formula & space group & system & functional & ε⊥ (normal to the (0001) plane) [%] \\
\hline
WMoS₄ & P6̄m2, No. 187 & ε_biax = +1.2% in the (0001) plane & PBE+D3(BJ) & -0.394 \\
MoSeTe & P6̄m2, No. 187 & ε_biax = +1.2% in the (0001) plane & rev-vdW-DF2 & -0.606 \\